formula & symmetry & system & functional & result \\
\hline
wurtzite GaAs & P6₃mc & applied [0001]–[11̄00] shear of +5.4% & r²SCAN & median optical transition energy 4.125 eV; energy difference ΔE with respect to the unstrained lattice 7.864 meV/atom; shear stress σ_s 2.053 GPa \\
Na2TeF6 & P-31c & - & DSH & median optical transition energy 12.76 eV \\
tetragonal NaF₅ & I4₁/amd & pressurized to 20 GPa & r²SCAN & median optical transition energy 1.467 eV \\
Mg3ZnS3Te & Pm & - & mBJ & median optical transition energy 7.221 eV \\
Ba2BiTaO6 & R-3 & at 6 GPa & vdW-DF-cx & median optical transition energy 6.628 eV \\
rhombohedral Zr₂HfS₃Se₃ & R3 & - & EV93 & median optical transition energy 3.512 eV \\
hexagonal NiSrO₃ & - & - & r²SCAN & median optical transition energy 3.472 eV \\
orthorhombic PdGeS & Pca2₁ & biaxial ε_∥ = +0.75%, (010) plane & HSE06+BSE & median optical transition energy 2.387 eV \\
MgNb2O5 & Cmcm & - & TM & median optical transition energy 1.457 eV \\
trigonal Pb₃Cl₂Br₄ & P3̄m1 & with the lattice vectors of Sn₃Cl₂Br₄ & rev-vdW-DF2 & median optical transition energy 5.290 eV \\
tetragonal RbCO & I4/mmm & - & r²SCAN & median optical transition energy 9.354 eV \\
Sn3PbO8 & Pm & +2% biaxial strain in the (001) plane & revTPSS & median optical transition energy 5.442 eV; energy difference ΔE with respect to the unstrained lattice 5.132 meV/atom; mean in-plane normal stress in the tension-positive convention 3.822 GPa \\
tetragonal CdBa₂Se₂F₂ & P4̄m2 & applied [100]–[001] shear of +3.6% & mBJ & median optical transition energy 6.704 eV \\
monoclinic InCd₂NaS₄ & Cm & with the lattice vectors of AgCd₂InS₄ & r²SCAN & median optical transition energy 6.383 eV \\
triclinic SnCuLiMgSTe₃ & P1 & - & r²SCAN & median optical transition energy 4.153 eV \\
monoclinic Rb₄Te₃Se & Pm & with the lattice vectors of Cs₄Te₃Se & GGA-PBEsol & median optical transition energy 4.406 eV \\
monoclinic TiMgSi₂O₇ & C2 & - & r²SCAN & median optical transition energy 9.417 eV \\
tetragonal AlGa₄P₅ & I4̄m2 & pressurized to 1.5 GPa & TASK & median optical transition energy 5.729 eV \\
ZrS2O6 & P-3m1 & - & r2SCAN+D3(BJ) & median optical transition energy 8.363 eV \\
SrPbHf2O6 & Imm2 & +0.75% biaxial strain in the (100) plane & r²SCAN & median optical transition energy 7.504 eV; energy difference ΔE with respect to the unstrained lattice 1.510 meV/atom; mean in-plane normal stress in the tension-positive convention 2.549 GPa \\
orthorhombic Na₂GeSSe₂ & Cmc2₁ & with the lattice vectors of Ag₂GeSSe₂ & r²SCAN & median optical transition energy 6.383 eV \\
orthorhombic ZrSnO₃ & Amm2 & - & HSE06+BSE & median optical transition energy 5.860 eV \\
chalcopyrite-type CuPN₂ & - & - & MS0 & median optical transition energy 8.278 eV \\
zircon-type VScO₄ & - & -2.4% [001] uniaxial strain & r²SCAN & median optical transition energy 6.915 eV; energy difference ΔE with respect to the unstrained lattice 5.975 meV/atom; longitudinal stress in uniaxial tension (+) or compression (−) -6.735 GPa \\